Computed values

Mg4LaZn8 (C2/m), Li substituting for Mg, 1 in 8 by HSE06 -> substitution energy -0.09 eV